Calculations on the conversion of H₂O* + O* into 2 OH* on the Mo(111) slab with rev-vdW-DF2 (remark: this method missed its lab check; a lower minimum lies just before the saddle; the top lies below the separated reactants or products) yield an ETS − EIS, with the reactants adsorbed separately as the initial state of -0.23 eV.
Calculations on the reaction of adsorbed Cp with adsorbed atomic O to form adsorbed cyclo[CCHCHCHCH] and adsorbed OH on Ru(10-11) with RPBE//rev-vdW-DF2 yield an ETS − EIS, with the reactants adsorbed separately as the initial state of 1.44 eV.